Within PBEsol, the L1₀-ordered AuAg(101) surface (12.0 Å film) is found to have a work function of 4.88 eV. Within r²SCAN, the NiCuSb₂(112̄0) surface [P3̄m1] (4.0 Å film) is found to have a work function of 4.37 eV. The (11-20) surface of NaCrSe2 [R-3m] (3.8 Å film) was studied in PBE, where its work function equals 4.08 eV. Within RPBE, the (100) surface of Ni2GeSi [Pmn21] (5.1 Å film) is found to have a work function of 4.37 eV. Within PBEsol, the B33 ZrNi(001) surface [Cmcm] (4.0 Å film) is found to have a work function of 4.01 eV. the SrPb(010) surface [Cmcm] (6.2 Å film) was studied in PBE, where its work function equals 2.33 eV. Within PBEsol, the Rb₂Pd₃Se₄(010) surface [Fddd] (5.5 Å film) is found to have a work function of 3.58 eV. Within PBE, In_{Te}⁰ (next to 2 Bi, 2 In and 2 Sb) in a sheet of Bi₂InSbTe₃Se₃ (20-atom cell) (remark: doubtful) is found to have a work function of 4.83 eV. Within PBE, the WSiGe(010) surface [Pmmn] (4.0 Å film) is found to have a work function of 4.58 eV. the TaMn₂(101̄0) surface [P6₃/mmc] (4.1 Å film) was studied in PBEsol (remark: doubtful), where its work function equals 4.39 eV. Within PBE, the L10 CoPt(110) surface (3.8 Å film) is found to have a work function of 4.99 eV. Within PBEsol, the face-centered cubic Li(001) surface (10.8 Å film) is found to have a work function of 3.16 eV. As measured, Li (bcc, Im-3m) has a work function of 2.9 eV (polycrystal, field emission). Within LDA, an ultrathin sheet of ZrSnSe₂S₂ is found to have a work function of 6.06 eV. Within PBEsol, the (101) surface of ThCr2Si2-type BaRh2As2 [I4/mmm] (3.8 Å film) is found to have a work function of 4.36 eV. the theta-TaN(112̄0) surface (8.8 Å film) was studied in r²SCAN, where its work function equals 4.58 eV. Measurements on TaN (phase not stated) find a work function of 4.3 eV (film, approximate, gate metal). A (110) film of RuFe (about 8 Å thick) was studied in PBE+rVV10L, where its work function equals 4.91 eV. the ThGe₂(001) surface [Cmcm] (7.9 Å film) was studied in r²SCAN, where its work function equals 3.73 eV. A (110)-oriented slab of NiCuAl (about 12 Å thick) was studied in PBEsol, where its work function equals 4.85 eV. Within PBE, the rutile VO₂(001) surface [P4₂/mnm] (4.3 Å film) is found to have a work function of 4.93 eV. Experiment gives VO2 (P21/c) a work function of 4.81 eV. The (100) surface of WMoSi4 [C2/m] (7.8 Å film) was studied in RPBE, where its work function equals 4.36 eV. Within PBEsol, the CuSbS₂(100) surface [Pmn2₁] (5.8 Å film) is found to have a work function of 4.29 eV. As measured, CuSbS2 (Pnma) has a work function of 4.82 eV (surface cleaned in vacuo, no thermal treatment, Sb- and S-rich surface, XPS). Within PBEsol, the (11-20) surface of PtSeTe [P3m1] (3.9 Å film) is found to have a work function of 4.37 eV. the AuCuSn₂(112̄0) surface [P3̄m1] (4.3 Å film) was studied in PBE, where its work function equals 4.39 eV. the SrSnP(100) surface [P4/nmm] (4.3 Å film) was studied in r²SCAN, where its work function equals 3.42 eV.